First-principles data

1. SiSn (Fm-3m): TPSS (remark: doubtful: it includes the strain energy of another functional's geometry) ΔE (vs. P-3m1 phase) 70.49 meV atom⁻¹
2. La2O3 (P6/mmm), relaxed from P-62m: PBEsol ΔE (vs. P-3m1 phase) 248.7 meV atom⁻¹
3. TaTi (Pm-3m): EAM (force field) ΔE (vs. P-3m1 phase) 32.27 meV atom⁻¹
4. Y2O3 (P6/mmm), relaxed from P-62m: PBEsol ΔE (vs. P-3m1 phase) 174.3 meV atom⁻¹
5. ordered Ta0.5Nb0.5C (R-3m): PET-OMat-S (machine-learned potential) ΔE (vs. P-3m1 phase) -6.48 meV atom⁻¹
6. ScAlN2 (Pna21): PET-OMat-S (machine-learned potential) ΔE (vs. P-3m1 phase) -15.59 meV atom⁻¹
7. wurtzite CuI (P63mc): LDA ΔE (vs. P-3m1 phase) 43.76 meV atom⁻¹
8. MoRu (Pm-3m): PBEsol (remark: doubtful: it includes the strain energy of another functional's geometry) ΔE (vs. P-3m1 phase) 242.9 meV atom⁻¹
9. VNa2F6 (P-31m): r2SCAN (remark: doubtful: it includes the strain energy of another functional's geometry) ΔE (vs. P-3m1 phase) -52.67 meV atom⁻¹
10. IrMo (P-6m2): WC (remark: doubtful: it includes the strain energy of another functional's geometry) ΔE (vs. P-3m1 phase) -314.1 meV atom⁻¹
11. MnCdTe2 (R3m): PET-OMat-S (machine-learned potential) (remark: not the ground state) ΔE (vs. P-3m1 phase) -104.7 meV atom⁻¹